## ZrO₂ in the amorphous state, reaction Zr-O + H2O → Zr-OH + H-O of one molecule with one Zr-O bond, representative scissile bond of 2.05 Å, attacked Zr center 6-fold coordinated by O, departing O 3-fold by Zr, angled 99° and 125° from that bond
rev-vdW-DF2 on r²SCAN+rVV10 geometries results
remark: not checked against measurements; a learned potential made the glass; other bonds change too; the search is unsure in glasses with a metal
energy of the molecule beside the bond before it reacts (relative to the free gas and the empty glass): 1.03 eV

## m-HfO₂ (001) slab in vacuum (P21/c, 6 cation layers), 26 Å² surface cell, 1 × (one O swapped for 2 Cl) on each of the top and bottom faces
one-shot HSE06 on r²SCAN+rVV10 orbitals and geometries results
remark: not checked against measurements; the k-mesh can miss a band edge
ionisation energy (mean of both faces): 9.03 eV
electron affinity (mean of both faces): 3.36 eV
calculated band gap (counting any surface states): 5.67 eV

## gaseous MoCp(CO)2(NO), name: dicarbonyl(cyclopentadienyl)(nitrosyl)molybdenum
ωB97M-V without VV10//ωB97X-D3(BJ) results
remark: not checked against measurements
mean static electronic polarizability: 20.5 Å³

## aqueous [Zr(OH)(H₂O)₆]³⁺ ion, heptacoordinate PBP geometry, S = 0
ωB97M-V/SMD//B3LYP-D4 with no outer waters results
Wiberg bond order from Zr to hydroxide: 1.22
lowest Wiberg bond order from Zr to water: 0.34
highest Wiberg bond order from Zr to water: 0.40

## CH₃N(CH₃)CH₂CHN(CH₃)CH₃* → CH₃N(CH₃)CH₂CN(CH₃)CH₃* + H* on Ni(111)
r²SCAN+rVV10//rev-vdW-DF2 results
remark: not checked against measurements
reaction energy (each species adsorbed separately): -0.26 eV

## gas-phase dissociation Hdmae → NMe2 + CH2CH2OH, parent molecule: 2-dimethylaminoethanol
CCSD(T)//ωB97X-D3(BJ) results
remark: not checked against measurements
bond dissociation energy at 0 K: 3.45 eV

## InGaZnO₄ in a low-density amorphous state at 5.53 g/cm³, Zn atom (neighbours O at 1.94, 1.98, 2.00, 2.20 and 2.27 Å; H at 1.79 Å; nearest metal Ga at 2.88 Å; 1.79 Å from the defect) at interstitial H (charge 0; as H on metal; nearest metals Zn at 1.8 Å, Zn at 1.8 Å, Zn at 2.8 Å, Ga at 3.1 Å and Ga at 3.1 Å)
LAK on r²SCAN geometries results
remark: a learned potential made the glass; the structure isn't a minimum in HSE06; this form is never the stable one in HSE06
net s spin on the atom (in its PAW sphere): -0.013 electrons
net p spin on the atom (in its PAW sphere): -0.011 electrons
net d spin on the atom (in its PAW sphere): 0.104 electrons

## thiophene adsorbed on amorphous SiO2 with 4.1 Si-CH3 per nm², intact molecule, surface coverage 0.69 nm^-2
r²SCAN+rVV10 results
remark: one small patch, and a learned potential made the glass
deformation energy of the surface: 0.02 eV
deformation energy of the adsorbate: 0.00 eV
interaction energy of the deformed adsorbate and surface: -0.59 eV
nonlocal dispersion term of the adsorption energy: -0.41 eV